[DFT-r2SCAN] WC [P-6m2], free-standing 0.71 nm thick (0001) film, 5 atomic layers, both faces W-terminated, with 6.8 Cl atoms/nm² adsorbed in an ordered layer on the top face: height of Cl above the film's highest atom = 1.79 Å, shortest distance from adsorbed Cl to W = 2.48 Å